DFT results

Crystal; System; Method; Remark; log10 k_fwd (k_fwd in s⁻¹, adsorbed reactant) at 250 °C
bare Ru(0001) slab; "reaction [C5H5N]* + Ru(PhEt)(Et-chd) → [C5H5N]Ru(PhEt)* + Et-chd (Ru(PhEt)(Et-chd) = (1-ethyl-1,4-cyclohexadiene)(ethylbenzene)ruthenium) at a full inhibitor layer of pyridine (bound by pyridine → pyridine*; 2.5 per nm²), less one molecule per cell,, 1.57 nm² supercell, gas pressure 10 Pa"; transition-state theory on rev-vdW-DF2//r2SCAN+rVV10; "not checked against measurements; from a constrained structure, not a true saddle; its electronic state is in doubt; with estimated vibrations"; -8.6
bare Co(0001) slab; "reaction [C4H9S]* + Hf(NMe2)4 → NMe2* + [C4H9S]Hf(NMe2)3 (Hf(NMe2)4 = tetrakis(dimethylamido)hafnium) at a full inhibitor layer of butanethiol (bound by BuSH → C4H9S* + ½ H2; 6.1 per nm²), less one molecule per cell,, 1.47 nm² supercell, gas pressure 10 Pa"; transition-state theory on rev-vdW-DF2//r2SCAN+rVV10; "not checked against measurements; an inhibitor lifts off the surface, over an unknown barrier; from a constrained structure, not a true saddle; with estimated vibrations"; -31.3
amorphous Si3N4 with 4.3 NH2 and 4.3 NH per nm²; "reaction RuCpEt(CO)2 → RuC9H10O2* (in which the surface's Si-N bond parts; RuCpEt(CO)2 = dicarbonyl(cyclopentadienyl)(ethyl)ruthenium) at a full inhibitor layer of acetylacetone (enol) (bound by Hacac + NH2* → C5H7O2* + NH3; 3.4 per nm²), 1.16 nm² cell, gas at 10 Pa"; transition-state theory on optB88-vdW//r2SCAN+rVV10; "not checked against measurements; from a constrained structure, not a true saddle; its edge-sharing tetrahedra may be unusually reactive; one patch of a glass that a learned potential made; the slab has a lower form; with estimated vibrations"; -40.2
a-SiO2 slab with 4.1 surface OH per nm²; "reaction O-[C5H13O2Si]* + HfCp(NMe2)3 → O-Hf(C5H5)(NMe2)2* + [C5H13O2Si]NMe2 (HfCp(NMe2)3 = (cyclopentadienyl)tris(dimethylamido)hafnium) at a full inhibitor layer of trimethoxy(propyl)silane (bound by Si(nPr)(OMe)3 + H* → SiC5H13O2* + CH4O; 2.8 per nm²), 1.45 nm² supercell, gas pressure 10 Pa"; transition-state theory on HSE06-D3(BJ)//r2SCAN+rVV10; "not checked against measurements; from a constrained structure, not a true saddle; one patch of a glass that a learned potential made; the slab has a lower form; with estimated vibrations"; -34.8
amorphous HfO2 with 6.7 OH per nm²; reaction ZrCl4 → ZrCl3* + Cl*, 1.19 nm² cell, gas at 10 Pa; transition-state theory on HSE06-D3(BJ)//r2SCAN+rVV10; "r2SCAN+rVV10 missed its lab check on sticking probabilities; includes a surface proton's move; one patch of a glass that a learned potential made"; 4.7
bare Mo(110); "reaction [C5H14NSi]* + Ru(EtCp)2 → EtCp* + [C5H14NSi]Ru(EtCp)* (Ru(EtCp)2 = bis(ethylcyclopentadienyl)ruthenium) at a full inhibitor layer of (dimethylamino)trimethylsilane (bound by SiMe3(NMe2) → SiC5H14N* + ½ H2; 2.0 per nm²), 1.54 nm² cell, gas at 10 Pa"; transition-state theory on optB88-vdW//r2SCAN+rVV10; "not checked against measurements; from a constrained structure, not a true saddle; with estimated vibrations"; -29.0
Si(100)-(2×1), with one H on each dimer atom; "reaction hexyne → C6H10* (in which the surface's Si-Si bond parts; hexyne = 3-hexyne), 1.18 nm² cell, gas at 10 Pa"; transition-state theory on HSE06-D3(BJ)//r2SCAN+rVV10; "r2SCAN+rVV10 missed its lab check on sticking probabilities; with estimated vibrations"; -6.4
bare W(110) slab; "reaction [C4H7O]* + Hf(NEtMe)4 → NEtMe* + [C4H7O]Hf(NEtMe)3* (Hf(NEtMe)4 = tetrakis(ethylmethylamido)hafnium) at a full inhibitor layer of butanal (bound by butanal → C4H7O* + ½ H2; 4.0 per nm²), 1.48 nm² supercell, gas pressure 10 Pa"; transition-state theory on optB88-vdW//r2SCAN+rVV10; "not checked against measurements; from a constrained structure, not a true saddle; the top may be a constrained point on the way into the layer; with estimated vibrations"; -28.5